Crystal	Case	Functional	Remark	Smallest bonded Zr–O distance [Å]	d_max(Zr–O) [Å]	Zr–N bond length to the adsorbate [Å]
hydroxylated monoclinic ZrO2(-111), with 4.5 bridging OH per nm²	surface Zr atom (bonded to 6 O, and to N of the adsorbate; 1.5 Å below the adsorbate-free surface's top heavy atom; one of 2 alike) beside the adsorbed product of the step O-H* + Hf(NEtMe)4 → O-Hf(NEtMe)3* + HNEtMe, coverage 0.75 per nm²	r²SCAN+rVV10	the product may have lower forms	2.08	2.31	2.52